DFT results

At the MACE-MPA-0+D3(BJ) (machine-learned potential) level, BiSb3Te6 (Cm) shows an average volume per atom of 32.2 Å³ per atom. At the SevenNet-0 (machine-learned potential) level, orthorhombic perovskite CaO3Ru (100) (11.1 Å thick layer) shows a specific surface energy of 1.01 J/m^2. At the DFT (r2SCAN) level, orthorhombic O4TiW (100) (Imm2) (8.0 Å thick layer) shows an E_vac − E_CBM of 3.21 eV. At the rigid-ion Morse (force field) level, orthorhombic ordered Ge0.5Sn0.5O2 (100) (Cmmm) (9.8 Å thick layer) shows a specific surface energy of 2.15 J/m^2.